{"compound": "ordered Al0.25In0.75Sb", "space_group": "P-43m, No. 215", "method": "LAK", "formation energy [eV/atom]": -0.31}